DFT results

- gallium selenide (GaSe), nanosheet: DFT-LDA electron affinity χ 4.03 eV
- tetragonal intermetallic FeNiZn₄Cd₂ (P4/mmm): GGA-PBEsol magnetization M 0.27 μB per atom
- orthorhombic intermetallic Zr₄In₂AlGa (Cmmm), 1 + 1 superlattice: r²SCAN (remark: doubtful: differences from other cells or methods may come from unequal k-meshes, smearings or other settings) reflectance at 589 nm 47.17 %, RI at 589 nm 3.123, 589 nm extinction coefficient 2.578, RI at 193 nm 1.629, 193 nm extinction coefficient 2.550
- orthorhombic intermetallic Ir₂Rh₄Al₃Ga₃ (Pmmm), 1 + 1 superlattice: HSE density of states within about 0.4 eV of the Fermi energy 0.233 states/eV per atom
- tetragonal Zr₂Cu₂SiGeP₂ (P4̄m2), 1 + 1 superlattice: PET-OMAD-S (machine-learned potential) polycrystalline shear modulus in the Voigt-Reuss-Hill approximation 83.83 GPa, aggregate Young's modulus Y (VRH) 208.2 GPa, highest zone-center phonon frequency of the computed cell 321.7 1/cm, Poisson's ratio (Voigt–Reuss–Hill average) 0.241, polycrystalline P-wave velocity 6.143 km/s, vt (polycrystal) 3.586 km/s
- Hg3ZnS2Te2 (P3m1): r²SCAN reflectance at 589 nm 28.72 %, RI at 589 nm 3.200, 589 nm extinction coefficient 0.563, RI at 193 nm 1.920, 193 nm extinction coefficient 1.917
- tantalum disulfide (TaS₂), nanosheet, two layers, parallel, S over a hollow: rev-vdW-DF2 density of states within about 0.2 eV of the Fermi energy 0.791 states/eV per atom, interlayer binding energy Eb of the two sheets 0.371 J/m2
- rhombohedral NaLiTa₂O₆ (sodium lithium tantalum oxide) (R3), 1 + 1 superlattice: CAM-B3LYP theoretical energy band gap 8.08 eV
- tetragonal ordered NdCd₀.₅Hg₀.₅ (P4/mmm), 1 + 1 superlattice: r²SCAN (remark: doubtful: the cells may be in different spin or electronic states, so their differences needn't come from the stated change) magnetization M 1.86 μB per atom
- orthorhombic Mn₂FeGe₃ (manganese iron germanide) (Cmmm): HSE theoretical energy band gap 0.00 eV
- tetragonal intermetallic Ti₄Mo (I4/m): GGA-PBEsol density of states within about 0.4 eV of the Fermi energy 1.494 states/eV per atom
- rhombohedral CdSc₂O (cadmium scandium oxide) (R3̄m): r²SCAN volume per atom 16.6 Å³ per atom
- orthorhombic ordered MgSe₀.₅S₀.₅ (Pca2₁), 2 + 2 superlattice: TASK average electron effective mass 0.29 m₀
- tetragonal LaPd₂SbP (P4/nmm): r²SCAN theoretical energy band gap 0.00 eV
- ZrVCN (Pmma): SevenNet-0 (machine-learned potential) θD from the mean sound velocity 596.8 K
- tetragonal intermetallic ScPtPdCd (I4̄m2): r²SCAN volume per atom 17.2 Å³ per atom